First-principles data

[HSE06] Ta3W2Mo2 [P-1], (010) surface, 11.9 Å film (remark: doubtful: it includes the strain energy of another functional's geometry): γ_surf = 3.54 J/m^2
[r2SCAN] orthorhombic thallium fluoride TlF3 [Pnma, orthorhombic], (100) slab, 8.8 Å film: γ_surf = 0.90 J/m^2